Task: estimate the DFT-r2SCAN result for La2O3-type N₃U₂.
Answer: formation energy -1.6 eV/atom
When N3U2 (Ia-3) is measured, the formation enthalpy is -169.4 kcal/mol (298 K, dissociation pressure).

Q: What does DFT-r2SCAN give for orthorhombic Ga₂Lu in Imma?
A: The formation energy is -0.6 eV/atom.

Q: What does DFT-r2SCAN give for monoclinic CaPtSi in P2₁/c?
A: The formation energy is -1.0 eV/atom.

Task: estimate the r2SCAN+rVV10 result for tetragonal BeIn₂Te₄ in I4̄.
Answer: formation energy -0.4 eV/atom

Q: What does DFT-r2SCAN give for Nb2MoB2 in P4/mbm?
A: The formation energy is -0.7 eV/atom.

Task: estimate the DFT-HSE06 result for cubic FeIK₂O₆ in Fm3̄m.
Answer: formation energy -1.1 eV/atom

Q: What does r2SCAN+rVV10 give for monoclinic FeKN₃Ta in Cc?
A: The formation energy is -0.7 eV/atom.

Q: What does DFT-PBE give for hexagonal In₃Sc₅ in P6₃/mcm?
A: The formation energy is -0.4 eV/atom.

Q: What does DFT-r2SCAN give for orthorhombic SrZn in Cmcm?
A: The formation energy is -0.2 eV/atom.

Q: What does DFT-r2SCAN give for tetragonal Br₂O₃Si₂ in P4̄?
A: The formation energy is -2.2 eV/atom.

Task: estimate the r2SCAN+rVV10 result for hexagonal Br₃RbTi in P6₃/mmc.
Answer: formation energy -1.7 eV/atom

Q: What does DFT-r2SCAN give for ThMgZn2 in Fm-3m?
A: The formation energy is -0.2 eV/atom.

Task: estimate the r2SCANh result for tetragonal ClF₄LaTl₂ in P4/mmm.
Answer: formation energy -3.0 eV/atom

Task: estimate the DFT-r2SCAN result for cubic AlNpRu₂ in Fm3̄m.
Answer: formation energy -0.5 eV/atom

Task: estimate the DFT-PBE result for tetragonal Pb₂Pt in I4/mmm.
Answer: formation energy -0.1 eV/atom

Q: What does DFT-r2SCAN give for orthorhombic CaF₆RbSc in Ima2?
A: The formation energy is -4.0 eV/atom.